First-principles data

Crystal & Space group & System & Functional & Remark & Result \\
\hline
ordered In0.75Ga0.25Sb & Cm, #8 & substitutional selenium impurity at the antimony site (site 6 of 8), 1 in 24 & hybrid DFT (HSE06) & doubtful & energy of substitution -0.13 eV \\
barium zincate (BaZnO2) & Pnma, #62 & (100)-oriented surface, 9.0 Å film & hybrid DFT (HSE06) & - & E_vac − E_VBM 3.84 eV \\
intermetallic Mn2Rh9Cu & P4/mmm, #123 & neutral rhodium vacancy (site 3 of 4), 48-atom cell & DFT (PBEsol) & - & near-Fermi-level density of states (DOS, window half-width ≈ 0.4 eV) 1.240 states/eV per atom; near-EF spin polarization 25.53 %; maximum local spin moment 2.600 Bohr magnetons \\
barium bismuth oxide Ba5Bi2O2 & C2/m, #12 & - & DFT (PBEsol) & - & isotropic aggregate VS 1.407 km s⁻¹; Debye temperature (elastic) 145.3 K \\
Ba4SbS2 & P21/m, #11 & neutral hydrogen interstitial defect, 28-atom cell, from the pure elements & DFT (PBEsol) & - & defect formation enthalpy ΔHf -1.05 eV \\
sodium silver iodide Na4AgI5 & R-3m, #166 & neutral iodine vacancy (site 1 of 3), 30-atom cell & DFT (r2SCAN) & - & average nearest-neighbor outward relaxation at the defect site -0.097 angstrom; largest displacement of a host atom 0.097 angstrom \\
alpha-niobium dioxide & - & neutral niobium vacancy (site 2 of 2), 48-atom cell & LAK & - & calculated HOMO-LUMO gap 0.000 eV \\
intermetallic Au9Ga2Bi & P6/mmm, #191 & substitutional cadmium impurity at the gallium site, 1 in 6 & DFT (r2SCAN) & doubtful & energy of substitution 0.38 eV \\
intermetallic CaAg2 & Imma, #74 & substitutional hafnium impurity at the calcium site, 1 in 8 & mBEEF & - & near-Fermi-level density of states (DOS, window half-width ≈ 0.4 eV) 0.491 states/eV per atom \\
ZrTa5C6 & Cmmm & (010) surface, 6.7 Å film & DFT (r2SCAN) & - & near-Fermi-level density of states (DOS, window half-width ≈ 0.2 eV) 0.327 states/eV per atom \\
TiMoSiC3 & P3m1, #156 & neutral titanium vacancy (site 2 of 2), 48-atom cell, from the pure elements & DFT (PBEsol) & - & defect formation enthalpy ΔHf 5.45 eV \\
Ti2GaC MAX phase & P63/mmc, #194 & substitutional tantalum impurity at the titanium site, 1 in 16 & MS-PBEl & doubtful: it includes the strain energy of another functional's geometry & energy of substitution 0.22 eV \\
Sc3Cu3Se4S2 & Cm & - & DFT (PBEsol) & - & bulk modulus K 85 GPa \\
intermetallic PdNi3 & R-3m, #166 & (11-20)-oriented surface, 5.1 Å film & DFT (r2SCAN) & - & work function Φ 4.37 eV \\
melilite-type strontium zinc silicate & - & substitutional indium impurity at the zinc site, 1 in 4 & r2SCAN+D3(BJ)-ATM & - & energy of substitution 2.45 eV \\
intermetallic HfFeZn4 & F-43m, #216 & substitutional tantalum impurity at the hafnium site, 1 in 4 & HSEsol & doubtful: the moment doesn't fit the electron count, so bands are partly filled on this k-mesh & calculated HOMO-LUMO gap 0.000 eV; total magnetic moment per cell 7.75 Bohr magnetons; maximum local spin moment 3.050 Bohr magnetons \\